DFT results

## Si3H, sheet, with Cl for the outermost H
DFT-PBEsol results
ionisation energy: 5.7 eV

## PtZrSnSe₆, sheet
DFT-PBEsol results
ionisation energy: 5.7 eV

## CuPt-ordered Ga2PAs (R3m), (11-20) surface, 5.9 Å film
DFT-PBEsol results
ionisation energy: 5.2 eV

## zinc-blende GaN (F-43m), (110) surface, 4.8 Å film
HSE06@PBE results
ionisation energy: 6.5 eV
experimental value: GaN (P63mc): ionisation energy 7.5 eV (p-type; sum of electron affinity and band gap)